DFT results

Ca2SiO4 [P21/m] | GGA-PBEsol | formation energy: -3.11 eV per atom [lab value: Ca2SiO4 (β, P21/c): formation enthalpy -2308.5 kJ/mol, or -3.418 eV/atom (298 K)]
MgPd5 [Cmmm] | rMS-RPBEl | formation energy: -0.34 eV per atom
InNiSn [F$\bar{4}$3m] | HSE | formation energy: -0.24 eV per atom
MgRuPtAl [F-43m] | PET-OMat-S (machine-learned potential) | formation energy: -0.67 eV per atom
HfNb$_{2}$TiN$_{2}$ [Pm] | SevenNet-l3i5 (machine-learned potential) | formation energy: -1.11 eV per atom
Zr$_{4}$CN$_{2}$O [P2/m] | HSE (remark: doubtful: it includes the strain energy of another functional's geometry) | formation energy: -1.86 eV per atom
Ti$_{3}$Ni$_{2}$PdGe$_{3}$ [Amm2] | r²SCAN-L | formation energy: -0.61 eV per atom
Ag$_{4}$Mg$_{2}$InGa [P4/mmm] | LDA (remark: doubtful: it includes the strain energy of another functional's geometry) | formation energy: -0.18 eV per atom
ZrAgGa$_{2}$ [P4/mmm] | rev-vdW-DF2 | formation energy: -0.41 eV per atom
Ca$_{2}$Mg$_{3}$Cu [R$\bar{3}$m] | GGA-PBEsol | formation energy: -0.06 eV per atom
Mo3Cr [Pm-3n] | HSE (remark: doubtful: it includes the strain energy of another functional's geometry) | formation energy: 0.42 eV per atom
RuAsTe [P2$_{1}$/c] | r²SCAN+D3(BJ)+SOC | formation energy: -0.50 eV per atom